DFT results

Task: estimate the DFT-PBEsol result for ordered Ta0.4Nb0.6C [Immm] (-0.75% uniaxial strain along [100]).
Answer: electronic DOS in a window of about ±0.2 eV centered on the Fermi energy 0.329 states/eV per atom, E_strain 1.071 meV/atom and uniaxial stress (tension positive) -3.973 GPa

Q: What does DFT-r2SCAN give for CoNi2Si6 [I4/mmm]?
A: The electronic DOS in a window of about ±0.2 eV centered on the Fermi energy is 0.144 states/eV per atom.

Q: What does DFT-r2SCAN give for B2 CoAl?
A: The electronic DOS in a window of about ±0.2 eV centered on the Fermi energy is 0.347 states/eV per atom.

Task: estimate the DFT-PBEsol result for AgCu [P3m1] (-2.25% biaxial strain in the (11-20) plane).
Answer: electronic DOS in a window of about ±0.2 eV centered on the Fermi energy 0.284 states/eV per atom, mean Fermi speed 11.01 10⁵ m/s and average in-plane stress (tensile positive) -3.657 GPa

Q: What does rev-vdW-DF2 give for Pt2ZnSn [F-43m]?
A: The electronic DOS in a window of about ±0.2 eV centered on the Fermi energy is 0.500 states/eV per atom and the mean Fermi speed is 6.717 10⁵ m/s.

Task: estimate the SCAN result for ZrTiPd2Si4 [Pm].
Answer: electronic DOS in a window of about ±0.2 eV centered on the Fermi energy 0.275 states/eV per atom

Task: estimate the WC result for Ta3W2Al5 [P4/mmm].
Answer: electronic DOS in a window of about ±0.2 eV centered on the Fermi energy 0.570 states/eV per atom

Task: estimate the revPBE result for ordered Sn0.5Ge0.5 [I-4m2] (+1.2% uniaxial strain along [110]).
Answer: electronic DOS in a window of about ±0.2 eV centered on the Fermi energy 0.461 states/eV per atom and mean Fermi speed 12.06 10⁵ m/s

Task: estimate the DFT-PBEsol result for CrSeTe [P3m1] (+0.75% shear strain between [0001] and [11-20]).
Answer: electronic DOS in a window of about ±0.2 eV centered on the Fermi energy 0.521 states/eV per atom, mean Fermi speed 4.372 10⁵ m/s, electron spin polarization in an energy window around EF 55.35 % and maximum atom-resolved spin moment 2.460 μB

Task: estimate the DFT-PBEsol result for theta-CuGa2 (-2.25% biaxial strain in the (001) plane).
Answer: electronic DOS in a window of about ±0.2 eV centered on the Fermi energy 0.254 states/eV per atom, mean Fermi speed 11.07 10⁵ m/s and average in-plane stress (tensile positive) -3.843 GPa

Q: What does RPBE+D3 give for InAlPSb [R3m] (+4.5% biaxial strain in the (0001) plane) (remark: doubtful)?
A: The electronic DOS in a window of about ±0.2 eV centered on the Fermi energy is 0.056 states/eV per atom.

Q: What does PBE+D3 give for AgAl5 [P2/m] (remark: doubtful: the k-mesh, or the interpolation on it, may be too coarse)?
A: The electronic DOS in a window of about ±0.2 eV centered on the Fermi energy is 0.367 states/eV per atom.

Q: What does DFT (LDA) give for Ga2NP [P-6m2] (on the lattice of Al2NP) (remark: doubtful)?
A: The electronic DOS in a window of about ±0.2 eV centered on the Fermi energy is 0.092 states/eV per atom.

Q: What does DFT (LDA) give for alpha-NiS?
A: The electronic DOS in a window of about ±0.2 eV centered on the Fermi energy is 0.654 states/eV per atom and the mean Fermi speed is 3.371 10⁵ m/s.

Q: What does r²SCAN+SOC give for Cd2Bi [P63/mmc] (at 6 GPa) (remark: doubtful)?
A: The electronic DOS in a window of about ±0.2 eV centered on the Fermi energy is 0.444 states/eV per atom.

Q: What does DFT-PBEsol give for ordered PdGe0.5Si0.5 [P4mm]?
A: The electronic DOS in a window of about ±0.2 eV centered on the Fermi energy is 0.250 states/eV per atom and the mean Fermi speed is 7.511 10⁵ m/s.

Task: estimate the DFT-PBEsol result for L10 TiAl.
Answer: electronic DOS in a window of about ±0.2 eV centered on the Fermi energy 0.884 states/eV per atom and mean Fermi speed 3.751 10⁵ m/s

Task: estimate the DFT-r2SCAN result for PdIn [Pm-3m] (-1.5% uniaxial strain along [001]).
Answer: electronic DOS in a window of about ±0.2 eV centered on the Fermi energy 0.317 states/eV per atom, mean Fermi speed 11.45 10⁵ m/s, E_strain 0.565 meV/atom and uniaxial stress (tension positive) -0.671 GPa

Task: estimate the rSCAN result for ordered Sn0.25Si0.75 [P3m1] (on the lattice of GeSi3).
Answer: electronic DOS in a window of about ±0.2 eV centered on the Fermi energy 0.071 states/eV per atom

Q: What does DFT-PBE give for β-WP2 (-2.4% biaxial strain in the (001) plane)?
A: The electronic DOS in a window of about ±0.2 eV centered on the Fermi energy is 0.165 states/eV per atom, the E_strain is 22.24 meV/atom and the average in-plane stress (tensile positive) is -10.16 GPa.

Task: estimate the DFT-PBEsol result for Nb3As [Pm-3n] (+2.25% shear strain between [001] and [110]) (remark: doubtful).
Answer: electronic DOS in a window of about ±0.2 eV centered on the Fermi energy 0.457 states/eV per atom

Task: estimate the DFT-PBE result for Ba2PtCdC6 [Fm-3m].
Answer: electronic DOS in a window of about ±0.2 eV centered on the Fermi energy 1.091 states/eV per atom

Task: estimate the DFT-PBE result for rock-salt LaS (at 2 GPa).
Answer: electronic DOS in a window of about ±0.2 eV centered on the Fermi energy 0.568 states/eV per atom, mean Fermi speed 6.979 10⁵ m/s, direction-averaged Drude plasma frequency 5.803 eV and direction-averaged ρλ 11.09 10⁻¹⁶ Ω m²

Task: estimate the WC result for TaMoCo6 [P4/mmm].
Answer: electronic DOS in a window of about ±0.2 eV centered on the Fermi energy 0.964 states/eV per atom